First-principles data

Compound  System  Method  Remark  Reduction of the lattice thermal conductivity at 300 K [%]  Added thermal resistivity at 300 K [m K/kW]
zinc-blende SiC  point defect Cl_C, charge +3, defect conc. 1E20 cm-3, w/o free-carrier scattering  PBEsol (partly with r2SCAN force constants) + T-matrix and Boltzmann transport  the same calculation in r2SCAN missed its lab check on dopants that give free carriers; the defect's scattering is probably a little low; may not be converged in the phonon mesh; from a small supercell, whose images affect the defect strongly  51  2.2